compound & space group & case & theory & remark & result \\
\hline
LaRu2Si2N & I4/mmm & (100) surface, 10.2 Å film & SCAN+rVV10 & - & density of states within about 0.2 eV of the Fermi level 0.376 states/eV per atom \\
RuRhCoAl & P3m1 & neutral Al-on-Ru antisite, 36-atom cell & hybrid DFT (HSE06) & doubtful & net spin moment of the cell 25.92 μB \\
As₆Ga₅In & #115 & neutral Va_Ga defect (site 3 of 3), 24-atom cell & DFT-PBEsol & - & mean outward shift of the defect site's first shell of neighbours -0.204 Å; largest shift of a host atom 0.383 Å \\
CaGePt₂Si (100) surface & #129 & 10.6 Å film & vdW-DF3-opt2 & - & work function 4.32 eV \\
Ca₂Cu₃O₅ (100) surface & #65 & 7.7 Å film & WC & - & theoretical band gap 0.00 eV \\
KSb₂Se₄ & #2 & neutral Se_Sb defect (5-fold site), 28-atom cell & DFT-PBEsol & - & theoretical widest gap near the Fermi level 0.447 eV; theoretical gap between filled and empty levels 0.056 eV \\
Co₃Rh & #194 & - & MS-PBEl & - & density of states within about 0.2 eV of the Fermi level 0.800 states/eV per atom; spin polarisation near the Fermi level -54.28 %; largest spin moment on one atom 1.872 μB \\
BrCsI₂ & #62 & - & TM & - & theoretical smallest direct gap 2.293 eV \\
Ruddlesden-Popper Ba2ZrO4 & I4/mmm & (100) surface, 10.4 Å film & DFT-PBEsol & - & electron affinity 1.08 eV \\
FePdSb₄ (010) surface & #14 & 12.7 Å film & DFT (LDA) & - & density of states within about 0.2 eV of the Fermi level 0.493 states/eV per atom \\
Pb₆S₅Te (110) surface & #10 & 11.0 Å film & hybrid DFT (HSE06) & - & mean distance to the nearest neighbour 2.768 Å; distance between the film's outermost nuclei 9.614 Å; shortest distance between two atoms 2.641 Å \\
CrLa₂O₆Zn & #148 & - & r²SCAN+rVV10 & - & largest spin moment on one atom 1.819 μB \\
F₄MnRb₂ & #12 & - & DFT (r2SCAN) & - & theoretical widest gap near the Fermi level 3.197 eV; theoretical gap between filled and empty levels 3.197 eV \\
AgAlSe₃Zn & #1 & - & hybrid DFT (HSE06) & - & bulk modulus 58 GPa \\
GeS2 & I-42d & Cd substituting for Ge, 1 in 10 & DFT (r2SCAN) & - & net spin moment of the cell 1.999 μB; largest spin moment on one atom 0.223 μB \\
BaLi₂SSe₃Si & #8 & - & PET-OMat-S (machine-learned potential) & - & formation energy -1.27 eV/atom \\
Ni3Bi2Te2 & - & (001) film, about 12 Å thick (on the ordered crystal's own axes) & hybrid DFT (HSE06) & - & work function 4.40 eV \\
Cu₂Pd₅Sb & #69 & neutral Sb_Cu defect (site 1 of 2), 32-atom cell & DFT (r2SCAN) & - & density of states within about 0.4 eV of the Fermi level 0.442 states/eV per atom \\
YCuAl & P-62m & neutral Al vacancy, 27-atom cell & hybrid DFT (HSE06) & - & density of states within about 0.4 eV of the Fermi level 0.446 states/eV per atom \\
AsSi₂Zr₅ & #69 & neutral Nᵢ defect, 32-atom cell & TASK & - & density of states within about 0.4 eV of the Fermi level 0.614 states/eV per atom \\
ZnTa2O6 & P42/mnm & - & hybrid DFT (HSE06) & - & lattice constant a 4.744 Å; lattice constant c 9.190 Å \\
Ba₃Sr & #63 & - & PET-OMAD-S (machine-learned potential) & - & formation energy 0.00 eV/atom \\
O₇Ti₂V₂ & #12 & - & r²SCAN0 & - & theoretical widest gap near the Fermi level 3.990 eV; theoretical gap between filled and empty levels 3.990 eV; largest spin moment on one atom 1.668 μB \\
RbAgGaF6 & C2 & (100) surface, 5.7 Å film & hybrid DFT (HSE06) & doubtful: it includes the strain energy of another functional's geometry & surface energy 0.26 J/m2 \\